{"compound": "monoclinic Ca₂LaInSe₂S₂", "space_group": "#10", "method": "WC", "ΔH_mix relative to Ca₂LaInSe₄ (P2/m) and Ca₂LaInS₄ (P2/m) [meV atom⁻¹]": 7.743}